Simulation summary

Compound; Symmetry; Case; Method; Density of states within about 0.4 eV of the Fermi energy [states/eV per atom]
Sc2Hf2Ir3; R-3m; Pd substituting for Ir (11-fold site), 1 in 21; DFT (LDA); 0.429
rhombohedral Pd2Te3; R-3c, no. 167; sulfur replacing tellurium, substitution level 1/18; MS-PBEl; 0.512